First-principles data

We ran r²SCAN+rVV10 on a surface O atom (bonded to Si, and to Si of the adsorbate; 0.1 Å below the adsorbate-free surface's top heavy atom) beside the adsorbed product of the step O-H* + SiMe3(NMe2) → O-SiMe3* + HNMe2 on dried non-crystalline SiO$_{2}$ with strained, surface-exposed Si and free OH at an areal density of 1.4 nm⁻² (coverage 0.69 per nm²) (remark: one small patch, and a learned potential made the glass; the surface is metastable, as it has a lower form; the product may have lower forms) and found that its O-Si bond distance is 1.59 Å and its O–Si bond length to the adsorbate is 1.65 Å.